Calculated properties

## D1a MoNi4, (101) surface, 8.9 Å thick film
PBEsol results
work function φ: 4.85 eV

## NdSF (No. 129), (100) surface, 5.8 Å thick film
PBEsol results
average nearest-neighbor distance: 2.491 angstrom
distance between the top and bottom atomic planes of the slab: 5.941 angstrom
minimum nearest-neighbour distance: 2.266 angstrom

## orthorhombic BeSiN2 (No. 33), substitutional B impurity at the Si site (B_Si), 1-in-16 replacement
HSE06 results
calculated largest Eg near the Fermi energy: 6.334 eV
calculated energy of the lowest unoccupied state relative to the highest occupied state: 0.000 eV

## Ca2Pt3CuAs4 (No. 115)
r2SCAN results
mean density of states in a window of roughly ±0.4 eV centred on EF: 0.330 states/eV per atom

## Zr5TaC2N4 (No. 187), neutral vacant Ta site (Va_Ta), 48-atom simulation cell, with respect to the elemental phases
r2SCAN-L results
remark: doubtful: it includes the strain energy of another functional's geometry
ΔEf: 3.57 eV

## ZrRh3Zn2 (No. 164), (10-10) surface, 3.8 Å thick film
HSE03 results
calculated band gap: 0.00 eV

## ScPtZn (No. 157), neutral vacant Zn site (Va_Zn), periodic cell with 27 atoms
r2SCAN results
mean density of states in a window of roughly ±0.4 eV centred on EF: 0.632 states/eV per atom

## LaAu2GaSi (P4/nmm), (100) surface, 10.8 Å film
BLYP results
mean density of states in a window of roughly ±0.2 eV centred on EF: 0.505 states/eV per atom

## K2HgSnSe4 (No. 121), substitutional In impurity at the Hg site (In_Hg), 1-in-4 replacement
r2SCAN+D3(BJ) results
substitution energy: -0.25 eV

## wurtz-stannite Cu2CdSiS4, substitutional Ca impurity at the Cu site (Ca_Cu), 1-in-8 replacement
PET-OMat-S (machine-learned potential) results
substitution energy: -1.99 eV

## Ge4Sn4Se3STe4 (No. 6)
r2SCAN results
remark: doubtful: it includes the strain energy of another functional's geometry
GeSnSTe–GeSnSeTe mixing energy (R3m endmembers as reference): 0.954 meV per atom

## MgLa2GeO6 (No. 148), substitutional H impurity at the O site (H_O), 1-in-18 replacement
r2SCAN results
substitution energy: 6.27 eV